Within r2SCAN ΔSCF on r2SCAN+rVV10 geometries, an F atom (bonded to C of the surface) of reacted XeF2 (split into Xe (with no bond to the surface), CH3F (with CH3 from the slab, with no bond to the surface) and F (on Si)) on Si(111), with one CH3 on each top Si atom (coverage 0.87 per nm²) (remark: not checked against measurements; other products may be lower) is found to have a core-level F 1s binding-energy shift (relative to F bonded to Xe in gaseous XeF2) of 0.01 eV, an initial-state part of the F 1s shift (relative to F bonded to Xe in gaseous XeF2) of -0.13 eV and a final-state (screening) part of the F 1s shift (relative to F bonded to Xe in gaseous XeF2) of 0.14 eV.

Within r2SCAN ΔSCF, the Y_Hf-F_O associate in m-hafnia (charge 0, on the O site with 3 Hf at 2.04 to 2.14 Å, atom: F with 2 Hf at 2.11 to 2.24 Å, 1 Y at 2.24 Å and 3 O at 2.48 to 2.72 Å, part of the defect) (remark: such values missed their lab check, which had only other elements) is found to have a core-level F 1s binding-energy shift (relative to F on O's site at charge +1) of -0.31 eV, an initial-state part of the F 1s shift (relative to F on O's site at charge +1) of -0.38 eV and a final-state (screening) part of the F 1s shift (relative to F on O's site at charge +1) of 0.07 eV.

Within PBEsol ΔSCF on r2SCAN+rVV10 geometries, an F atom (bonded to Si of the surface) of reacted PF5 (split into F4HOP (with OH from the slab, with no bond to the surface) and F (on Si)) on α-cristobalite SiO2(101) surface with 4.9 single silanol groups per nm² (areal coverage of 0.61 per square nanometer) (remark: not checked against measurements; other products may be lower) is found to have a core-level F 1s binding-energy shift (relative to F bonded to P in gaseous PF5, a mean over 5 such atoms) of -2.41 eV.

An F atom (in ClF, which has no bond to the surface; bonded to Cl) of reacted ClF3 (split into ClF2 (with no bond to the surface) and F (on H)) on AlN(0001) with 75% NH2 and 25% NH3 on the top-layer Al sites (areal coverage of 1.00 per square nanometer) was studied in HSE06 ΔSCF on r2SCAN+rVV10 geometries (remark: not checked against measurements; the slab has an unscreened polarization field; other products may be lower; less sure, as electrons probably drifted into a level that the hole pulls down), where its core-level F 1s binding-energy shift (relative to F bonded to Cl in gaseous ClF3, a mean over 3 such atoms) equals -5.13 eV.

Within r2SCAN ΔSCF, the Sn_Ga-F_O associate in monoclinic gallium(III) oxide (charge 0, on the O site with 3 Ga at 1.84 to 1.94 Å and the Ga site with 6 O at 1.94 to 2.07 Å, atom: F with 2 Ga at 1.90 to 2.02 Å and 2 O at 2.45 to 2.47 Å, part of the defect) (remark: such values missed their lab check, which had only other elements) is found to have a core-level F 1s binding-energy shift (relative to F on O's site at charge +1) of -1.58 eV, an initial-state part of the F 1s shift (relative to F on O's site at charge +1) of -1.31 eV and a final-state (screening) part of the F 1s shift (relative to F on O's site at charge +1) of -0.27 eV.

Within r2SCAN ΔSCF on r2SCAN+rVV10 geometries, an F atom (bonded to 2 Al of the surface; one of 2 alike) of the adsorbed product of the step WF5* → WF4* + F* (earlier: WF6 dissociates at its bond to F) on clean (111) surface of aluminum (areal coverage of 0.91 per square nanometer) (remark: not checked against measurements; not fully relaxed in its magnetic state; may be in another magnetic state; the product may have lower forms) is found to have a core-level F 1s binding-energy shift (relative to F bonded to W in gaseous WF6, after adding the adsorbate-free surface's work function) of -3.43 eV, an initial-state part of the F 1s shift (relative to F bonded to W in gaseous WF6, after adding the adsorbate-free surface's work function) of -1.07 eV and a final-state (screening) part of the F 1s shift (relative to F bonded to W in gaseous WF6, after adding the adsorbate-free surface's work function) of -2.36 eV.

Within PBEsol ΔSCF on r2SCAN+rVV10 geometries, an F atom (bonded to C; F-C 1.35 Å; one of 3 alike) of intact adsorbed hexafluoroacetylacetone (enol) on clean (0001) surface of ruthenium (areal coverage of 0.99 per square nanometer) (remark: not checked against measurements) is found to have a core-level F 1s binding-energy shift (relative to F bonded to C in gaseous Hhfac, F-C 1.35 Å, after adding the adsorbate-free surface's work function) of -2.13 eV.

Within r2SCAN ΔSCF, the Y_Hf-F_O associate in HfZrO4 (HZO) [Pc] (polar orthorhombic phase, Hf and Zr in alternate (001) planes, charge 0, on the O site with 2 Hf at 2.04 to 2.13 Å and 1 Zr at 2.17 Å, atom: F with 1 Y at 2.20 Å, 1 Hf at 2.22 Å, 1 Zr at 2.22 Å and 6 O at 2.41 to 2.77 Å, part of the defect) (remark: such values missed their lab check, which had only other elements) is found to have a core-level F 1s binding-energy shift (relative to F on O's site at charge +1) of -0.16 eV, an initial-state part of the F 1s shift (relative to F on O's site at charge +1) of -0.25 eV and a final-state (screening) part of the F 1s shift (relative to F on O's site at charge +1) of 0.09 eV.